crystal, symmetry, case, method, remark, result
MoN, I4/mmm, on the lattice of CrN, DFT (PBEsol), -, DOS near EF (about ±0.4 eV) 0.640 states/eV per atom
Fe2Ru9Cu, P4/mmm, +0.75% biaxial strain in the (001) plane, DFT (r2SCAN), doubtful, DOS near EF (about ±0.4 eV) 1.006 states/eV per atom; spin polarization near the Fermi level -5.74 %; highest spin moment of any atom 2.712 Bohr magnetons; strain-induced change in total energy 1.541 meV atom⁻¹; mean biaxial stress (tension positive) 2.654 GPa
NbVTi2O8, #21, -, LAK, -, DOS near EF (about ±0.4 eV) 0.262 states/eV per atom; spin polarization near the Fermi level 94.02 %; highest spin moment of any atom 1.751 Bohr magnetons
Ga8Si3GeO4, C2, -1.5% biaxial strain in the (100) plane, optPBE-vdW, -, DOS near EF (about ±0.4 eV) 0.101 states/eV per atom